With DFT (r2SCAN), we obtain for Ti<sub>5</sub>Pd<sub>2</sub>C<sub>4</sub> (R-3m) a volume per atom of 11.8 Å3/atom.
Calculations on Tm<sub>2</sub>YCo (Pnma) with DFT (r2SCAN) yield a volume per atom of 24.6 Å3/atom.